compound	symmetry	system	functional	remark	result
SiC	P63mc	P on Si's site at the C core of the basal 30° Shockley partial, 4H polytype, Burgers vector 1/3⟨1-100⟩, line along ⟨11-20⟩, glide plane (0001), core structure: glide set, with its core atoms paired along the line, one defect per 12.3 Å of line	dielectric-dependent r²SCAN hybrid on r²SCAN geometries	the same calculation in r2SCAN missed its lab check in Si	binding energy to the dislocation in charge state +1 (positive = attractive) 0.31 eV
cubic elemental silicon (Si)	#227	H interstitial at the Lomer dislocation, Burgers vector 1/2⟨110⟩, line along ⟨110⟩, glide plane (001), core structure: 5/7 ring, one defect per 15.4 Å of line	HSE06 on r²SCAN geometries	the same calculation in r2SCAN missed its lab check; the crystal between the cell's cores is strongly sheared	binding energy to the dislocation (positive = attractive) for a mid-gap Fermi level, charge state 0 at the core and +1 in the bulk 0.73 eV; binding energy to the dislocation in charge state +1 (positive = attractive) 0.62 eV
cubic germanium (Ge)	#227	germanium interstitial at the 90° Shockley partial, Burgers vector 1/6⟨112⟩, line along ⟨110⟩, glide plane (111), core structure: glide set, with the double-period reconstruction, one defect per 16.1 Å of line	DFT-r2SCAN	this method missed its lab check in Si	defect–dislocation interaction energy, attraction counted as positive, Fermi energy 0.02 eV above the valence band edge 1.89 eV; defect–dislocation interaction energy, attraction counted as positive, Fermi energy 0.24 eV above the valence band edge 2.21 eV
cubic molybdenum (Mo)	#229	hafnium replacing molybdenum at the pure screw (1/2)⟨111⟩ dislocation, Burgers vector b = 1/2⟨111⟩, ξ = ⟨111⟩, linear defect density of 1 per 8.1 Å	DFT-PBEsol	the same calculation in r2SCAN missed its lab check in other metals	defect–dislocation interaction energy, with attraction counted as positive 0.06 eV
Rh	Fm-3m	interstitial H at the 1/2⟨110⟩ 60° dislocation, Burgers vector 1/2⟨110⟩, line along ⟨110⟩, glide plane (111), one defect per 8.0 Å of line	r²SCAN on PBEsol geometries	this method missed its lab check in other metals	defect–dislocation interaction energy, with attraction counted as positive 0.24 eV
cubic gallium monoarsenide (GaAs)	#216	P substituting for Ga at the As core of a 90° Shockley partial, Burgers vector 1/6⟨112⟩, line along ⟨110⟩, glide plane (111), core structure: glide set, with the double-period reconstruction, one defect per 16.0 Å of line	DFT-r2SCAN	this method missed its lab check in Si; the core shifts or is rebuilt, so it depends on the defects' spacing; includes the potential of a charged line, which depends on the cell	binding energy to the dislocation (positive = attractive) for a mid-gap Fermi level, charge state -1 at the core and +2 in the bulk 1.26 eV
hexagonal gallium mononitride (GaN)	#186	Si_Ga at an a-type edge threading dislocation, Burgers vector 1/3⟨11-20⟩, line along [0001], glide plane (1-100), core structure: 5/7 ring, one defect per 10.4 Å of line	HSE06 on r²SCAN geometries	the same calculation in r2SCAN missed its lab check in Si	binding energy to the dislocation in charge state +1 (positive = attractive) 0.83 eV
Cu	Fm-3m	Zn on Cu's site at the 1/2⟨110⟩ edge dislocation, Burgers vector 1/2⟨110⟩, line along ⟨112⟩, glide plane (111), one defect per 8.7 Å of line	RPBE on PBEsol geometries	the same calculation in r2SCAN missed its lab check	defect–dislocation interaction energy, with attraction counted as positive 0.08 eV
W	Im-3m	Fe on W's site at the 1/2⟨111⟩ edge dislocation, Burgers vector 1/2⟨111⟩, line along ⟨112⟩, glide plane (110), one defect per 7.7 Å of line	DFT-PBEsol	the same calculation in r2SCAN missed its lab check	defect–dislocation interaction energy, with attraction counted as positive 1.42 eV